Computed values

trigonal HfFeZn2 (P3m1) by DFT (r2SCAN) => volume 15.1 Å³ per atom
cubic ThCo2 (P4332) by DFT (r2SCAN) => bulk modulus 114 GPa
monoclinic NiV2O6 (P21/c) by DFT (r2SCAN) => bulk modulus 130 GPa
triclinic Ba2Ir2S5 (P-1) by DFT (r2SCAN) => net moment 0.00 μB per atom